monoclinic Ta₂SnO₆ (C2/m), (001) in-plane biaxial strain of -2.4%, no out-of-plane cell relaxation by DFT (PBEsol) => conduction-band effective mass 0.87 m_0
monoclinic B₄NP₂As (Pm) by DFT (r2SCAN) (remark: doubtful) => conduction-band effective mass 0.50 m_0
RbMg4Sb3 (P4/mmm), -0.5% uniaxial strain along [001] by DFT (r2SCAN) => conduction-band effective mass 0.37 m_0
chlorothiazide (C₇H₆ClN₃O₄S₂) (P1), +1% biaxial strain parallel to (001) by DFT-LDA (remark: doubtful) => conduction-band effective mass 4.95 m_0
monoclinic C₄H₇BrINTe₂ (Cc), pressurized to 3 GPa by DFT (PBEsol) => conduction-band effective mass 1.42 m_0
chrysene (C₁₈H₁₂), pressurized to 2 GPa by SCAN+rVV10 => conduction-band effective mass 1.04 m_0
monoclinic Cu2SiS3 (Cc), -1.5% biaxial strain in the (001) plane by r²SCAN+D3(BJ)-ATM (remark: doubtful) => conduction-band effective mass 0.31 m_0
tetragonal BaSr₃Zr₄O₁₂ (P4̄2m) by DFT (r2SCAN) => conduction-band effective mass 0.67 m_0
Pb5SnS3Te3 (P3m1), +2.4% uniaxial strain along [0001], other dimensions held by DFT (r2SCAN) => conduction-band effective mass 0.20 m_0
triclinic Mg₄CdHgTe₆ (P1) by hybrid DFT (HSE06) => conduction-band effective mass 0.17 m_0
monoclinic S₂As₂O₉ (P2₁/c), pressurized to 2 GPa by r²SCAN+D3(BJ)+SOC (remark: doubtful: the result may have an error that comes from the set-up or the analysis) => conduction-band effective mass 1.77 m_0
InGa₂TeSe₂, free-standing 2D crystal, uniaxially strained in-plane by +2%, normal to a shortest lattice vector by DFT (r2SCAN) => conduction-band effective mass 0.17 m_0